Crystal; Space group; System; Method; Remark; Result
CuSbSe; No. 31; (100)-oriented surface, 7.7 Å film; r2SCAN; -; "⟨dNN⟩ 2.458 Å; slab thickness d between the centres of the outermost atoms 6.094 Å; shortest nearest-neighbor distance 2.369 Å"
Ti₆Ir₇Al₁₆; No. 225; vanadium substitutional on Ti, 1 in 6; mBEEF; doubtful: the cell isn't fully relaxed; ΔE_sub 0.64 eV